Computed values

[r²SCAN+rVV10] monolayer H-WTe2 on a polar monolayer of CuInP2S6, √3×√3 on 1×1 cells, rotated by 30°, the polar layer strained to fit, the polar layer's dipole towards H-WTe2, which lies on its side with the Cu (remark: not checked against measurements): valence band offset (H-WTe2's edge minus the polar layer's) = 1.115 eV, valence band edge of H-WTe2 relative to the vacuum below the polar layer = -5.507 eV, conduction band offset (H-WTe2's edge minus the polar layer's) = 0.119 eV, conduction band edge of H-WTe2 relative to the vacuum below the polar layer = -4.330 eV
[HSE06 on r²SCAN+rVV10 geometries] single HfS2 sheet placed on a single polar sheet of CuGaP2Se6, √3×√3 on 1×1 cells, rotated by 30°, the polar layer strained to fit, the polar layer's dipole towards HfS2, which lies on its side with the Cu (remark: not checked against measurements): VB offset (positive when the HfS2 edge lies above the polar layer's) = -1.000 eV, E_v of HfS2 (vacuum level below the polar layer set to zero) = -7.326 eV, conduction band offset ΔE_c (HfS2 minus polar layer) = -0.859 eV, E_CB of HfS2 on the vacuum scale (zero in the vacuum beneath the polar layer) = -5.230 eV
[optB86b-vdW] single GaS sheet placed on a single polar sheet of CuGaP2Se6, √3×√3 on 1×1 cells, rotated by 30°, the polar layer strained to fit, the polar layer's dipole towards GaS, which lies on its side with the Cu (remark: not checked against measurements; the polarity is only the starting one, as the polar layer doesn't keep both): VB offset (positive when the GaS edge lies above the polar layer's) = -1.147 eV, E_v of GaS (vacuum level below the polar layer set to zero) = -6.228 eV